Computed values

Formula; System; Functional; Remark; Average length of the stretching bonds [Å]
uncovered (110) face of tungsten; "band of the C-O stretch of CO bonded to Mo (the 3rd highest in wavenumber of 3 such; one mode per cell) at the reacting site after the step Mo(CO)6 → Mo(CO)5* + CO*, 1.1 nm² surface cell"; GGA-PBEsol; the product may have lower forms; 1.158
(101) surface of α-cristobalite SiO₂ with 4.9 Q³ silanols/nm²; "band of the B-O stretch of O bonded to B and Si (mixed with the symmetric B-O stretch of OH bonded to B; one mode per cell) at the reacting site before the step B-O-H* + HfCl4 → B-O-HfCl3* + HCl (earlier: BCl3 binds at O-H and loses Cl as HCl, then H2O replaces the grafted group's Cl with OH, releasing HCl (twice)), 1.6 nm² surface cell"; rev-vdW-DF2; -; 1.364